* CrAs (Pnma), (100) surface, 8.4 Å film: DFT-r2SCAN (remark: doubtful: the cells may differ in a second way, such as a distortion that only some of them made, so their differences needn't come from the stated change) density of states N(E) averaged over approximately EF ± 0.2 eV 0.484 states/eV per atom, spin polarisation in the vicinity of the Fermi level 64.37 %, maximum atom-resolved spin moment 3.401 μB
* rhombohedral divanadium trioxide (0001) surface, 9.5 Å film: PBEsol+U density of states N(E) averaged over approximately EF ± 0.2 eV 0.380 states/eV per atom, spin polarisation in the vicinity of the Fermi level 100 %, maximum atom-resolved spin moment 1.999 μB
* Mn2SbPSe6 (R3), sheet, 1 layer: DFT-PBEsol density of states N(E) averaged over approximately EF ± 0.2 eV 0.325 states/eV per atom, spin polarisation in the vicinity of the Fermi level 99.77 %, maximum atom-resolved spin moment 3.977 μB
* CrTiHfN3 (Imm2), (010) surface, 4.3 Å film: optB88-vdW density of states N(E) averaged over approximately EF ± 0.2 eV 0.374 states/eV per atom, spin polarisation in the vicinity of the Fermi level -8.43 %, maximum atom-resolved spin moment 2.976 μB
* AlCuTa₂ (110) surface (Pmmm), 4.6 Å film: DFT-PBEsol density of states N(E) averaged over approximately EF ± 0.2 eV 1.161 states/eV per atom
* AlB2 (P6/mmm), (11-20) surface, 7.5 Å film: DFT-PBEsol density of states N(E) averaged over approximately EF ± 0.2 eV 0.176 states/eV per atom
* AuCu3-type YSn3 (Pm-3m): DFT-r2SCAN (remark: doubtful) density of states N(E) averaged over approximately EF ± 0.2 eV 0.467 states/eV per atom, avg. Fermi velocity vF 7.611 10⁵ m/s
* Heusler Co₂SnTi (110) surface (Fm3̄m), 6.4 Å film: DFT (LDA) density of states N(E) averaged over approximately EF ± 0.2 eV 0.718 states/eV per atom, maximum atom-resolved spin moment 0.000 μB